Task: estimate the PBE0-D3(BJ)//ωB97X-D3(BJ) result for the gas-phase dissociative ionization e⁻ + Ru(EtCp)Me → Ru(EtCp)⁺ + CH3 + 2 e⁻ (remark: not checked against measurements).
Answer: E_th (thermochemical, 0 K) 8.44 eV

Q: What does CCSD(T)//ωB97X-D3(BJ) give for the gas-phase dissociative electron attachment e⁻ + SiH(OMe) → SiH⁻ + OCH3 (remark: not checked against measurements)?
A: The E_th (thermochemical, 0 K) is 3.43 eV.

Q: What does r²SCAN-D4//ωB97X-D3(BJ) give for the gas-phase electron-impact dissociative ionization PH2 + e⁻ → H⁺ + PH + 2e⁻ (remark: not checked against measurements)?
A: The E_th (thermochemical, 0 K) is 16.85 eV.

Q: What does ωB97M-V//ωB97X-D3(BJ) give for the dipolar dissociation (DD) channel e⁻ + CFBr2I → I⁻ + [CFBr2]⁺ + e⁻ (gas phase) (remark: not checked against measurements)?
A: The E_th (thermochemical, 0 K) is 6.83 eV.

Q: What does ωB97M-V//ωB97X-D3(BJ) give for the dipolar dissociation (DD) channel e⁻ + RuCl2Br2 → Br⁻ + [RuCl2Br]⁺ + e⁻ (gas phase) (remark: not checked against measurements; a ground state's spin is unsure)?
A: The E_th (thermochemical, 0 K) is 8.16 eV.

Task: estimate the B2GP-PLYP-D3(BJ)//ωB97X-D3(BJ) result for the gas-phase ion-pair formation e⁻ + HfCl4(py) → HfCl3(py)⁺ + Cl⁻ + e⁻ (py: pyridine) (remark: not checked against measurements).
Answer: E_th (thermochemical, 0 K) 6.84 eV

Task: estimate the CCSD(T)//ωB97X-D3(BJ) result for dissociative electron capture by gaseous BH(OH2) to form atomic hydrogen and B(OH2)⁻ (a loose cluster of fragments) (remark: not checked against measurements; a structure keeps a stray imaginary mode; the neutral has a lower form).
Answer: E_th (thermochemical, 0 K) -2.12 eV

Q: What does r²SCAN-D4//ωB97X-D3(BJ) give for the gas-phase dissociative ionization e⁻ + HfCpMe → HfMe + Cp⁺ + 2 e⁻ (remark: not checked against measurements)?
A: The E_th (thermochemical, 0 K) is 12.56 eV.

Task: estimate the PBE0-D3(BJ)//ωB97X-D3(BJ) result for the gas-phase dissociative electron attachment e⁻ + GaCl2(StBu) → GaCl2⁻ + StBu (remark: not checked against measurements).
Answer: E_th (thermochemical, 0 K) 0.31 eV

Q: What does PBE0-D3(BJ)//ωB97X-D3(BJ) give for the gas-phase dissociative ionization e⁻ + SeCl(NEtMe) → Se(NEtMe) + Cl⁺ + 2 e⁻ (remark: not checked against measurements)?
A: The E_th (thermochemical, 0 K) is 15.55 eV.

Q: What does r²SCAN-D4//ωB97X-D3(BJ) give for the dissociative ionization channel e⁻ + [CuI]2(g) → CuI⁺(g) + CuI(g) + 2 e⁻ (remark: not checked against measurements; includes a large, rough spin-orbit shift)?
A: The E_th (thermochemical, 0 K) is 11.33 eV.

Task: estimate the B2GP-PLYP-D3(BJ)//ωB97X-D3(BJ) result for the dipolar dissociation (DD) channel e⁻ + SnBr3I → Br⁻ + [SnBr2I]⁺ + e⁻ (gas phase) (remark: not checked against measurements).
Answer: E_th (thermochemical, 0 K) 7.67 eV

Task: estimate the PBE0-D3(BJ)//ωB97X-D3(BJ) result for dissociative electron capture by gaseous WO2(OH)2 to form the WO2(OH)⁻ anion and neutral OH (remark: not checked against measurements).
Answer: E_th (thermochemical, 0 K) 3.01 eV

Task: estimate the PBE0-D3(BJ)//ωB97X-D3(BJ) result for the gas-phase dissociative electron attachment e⁻ + GaMe2(vinyl) → GaMe2⁻ + C2H3 (remark: not checked against measurements).
Answer: E_th (thermochemical, 0 K) 2.61 eV

Q: What does PBE0-D3(BJ)//ωB97X-D3(BJ) give for the gas-phase dissociative ionization e⁻ + SiH(OEt)3 → SiH(OEt)2⁺ + OEt + 2 e⁻ (remark: not checked against measurements; a structure keeps a stray imaginary mode)?
A: The E_th (thermochemical, 0 K) is 11.13 eV.

Q: What does ωB97M-V//ωB97X-D3(BJ) give for the gas-phase dissociative ionization e⁻ + Rh(acac)3 → Rh(acac)2 + acac⁺ (rearranged) + 2 e⁻ (acac: acetylacetonato) (remark: not checked against measurements)?
A: The E_th (thermochemical, 0 K) is 11.13 eV.

Q: What does ωB97M-V//ωB97X-D3(BJ) give for the gas-phase dissociative ionization e⁻ + AlHF → AlF⁺ + H + 2 e⁻ (remark: not checked against measurements)?
A: The E_th (thermochemical, 0 K) is 10.98 eV.

Q: What does ωB97M-V//ωB97X-D3(BJ) give for the Cl⁺ + Cu + 2e⁻ channel in the electron ionization of gas-phase CuCl (remark: not checked against measurements)?
A: The E_th (thermochemical, 0 K) is 16.78 eV.

Q: What does PBE0-D3(BJ)//ωB97X-D3(BJ) give for the gas-phase dissociative electron attachment e⁻ + GeCl(NMe2) → GeCl + NMe2⁻ (remark: not checked against measurements)?
A: The E_th (thermochemical, 0 K) is 2.82 eV.

Task: estimate the r²SCAN-D4//ωB97X-D3(BJ) result for the gas-phase ion-pair formation e⁻ + SnMe(OMe) → Sn(OMe)⁺ + CH3⁻ + e⁻ (remark: not checked against measurements).
Answer: E_th (thermochemical, 0 K) 8.90 eV

Q: What does ωB97M-V//ωB97X-D3(BJ) give for the gas-phase dissociative ionization e⁻ + WHF3 → WF3 + H⁺ + 2 e⁻ (remark: not checked against measurements; a ground state's spin is unsure)?
A: The E_th (thermochemical, 0 K) is 16.35 eV.

Task: estimate the ωB97M-V//ωB97X-D3(BJ) result for the gas-phase dissociative ionization e⁻ + MoCp(CO)3 → Mo(CO)3 + Cp⁺ + 2 e⁻ (remark: not checked against measurements).
Answer: E_th (thermochemical, 0 K) 12.37 eV

Task: estimate the r²SCAN-D4//ωB97X-D3(BJ) result for the gas-phase ion-pair formation e⁻ + GaHMeCl → GaHCl⁺ + CH3⁻ + e⁻ (remark: not checked against measurements).
Answer: E_th (thermochemical, 0 K) 10.75 eV

Q: What does CCSD(T)//ωB97X-D3(BJ) give for the gas-phase dissociative electron attachment e⁻ + GeH(NH2)3 → Ge(NH2)3⁻ + H (remark: not checked against measurements)?
A: The E_th (thermochemical, 0 K) is 1.95 eV.

Q: What does CCSD(T)//ωB97X-D3(BJ) give for the electron-attachment-induced cleavage of vapor-phase LaI2 into neutral LaI and the atomic iodine anion (remark: not checked against measurements; a ground state's spin is unsure)?
A: The E_th (thermochemical, 0 K) is 0.74 eV.

Task: estimate the CCSD(T)//ωB97X-D3(BJ) result for the gas-phase dissociative electron attachment e⁻ + GaH2(SiMe3) → GaH2 + SiMe3⁻ (remark: not checked against measurements).
Answer: E_th (thermochemical, 0 K) 2.06 eV

Q: What does B2GP-PLYP-D3(BJ)//ωB97X-D3(BJ) give for dissociative electron attachment to gas-phase IrH2F yielding IrH2⁻ + F (remark: not checked against measurements; a ground state's spin is unsure)?
A: The E_th (thermochemical, 0 K) is 2.96 eV.

Task: estimate the CCSD(T)//ωB97X-D3(BJ) result for the dipolar dissociation (DD) channel e⁻ + SiH2ClI → H⁻ + [SiHClI]⁺ + e⁻ (gas phase) (remark: not checked against measurements).
Answer: E_th (thermochemical, 0 K) 10.61 eV

Q: What does r²SCAN-D4//ωB97X-D3(BJ) give for the gas-phase dissociative electron attachment e⁻ + AlMe3(PH3) → AlMe3⁻ + PH3 (remark: not checked against measurements)?
A: The E_th (thermochemical, 0 K) is 0.39 eV.

Q: What does ωB97M-V//ωB97X-D3(BJ) give for e + SiF2Br2 → Br + SiF2Br+ + 2e (dissociative ionization, gas phase) (remark: not checked against measurements)?
A: The E_th (thermochemical, 0 K) is 12.38 eV.

Q: What does r²SCAN-D4//ωB97X-D3(BJ) give for the gas-phase ion-pair formation e⁻ + TiCp2Cl2 → TiCp2Cl⁺ + Cl⁻ + e⁻ (remark: not checked against measurements)?
A: The E_th (thermochemical, 0 K) is 6.40 eV.

Task: estimate the r²SCAN-D4//ωB97X-D3(BJ) result for the gas-phase dissociative electron attachment e⁻ + V(O)H2 → VH2⁻ + O (remark: not checked against measurements).
Answer: E_th (thermochemical, 0 K) 5.88 eV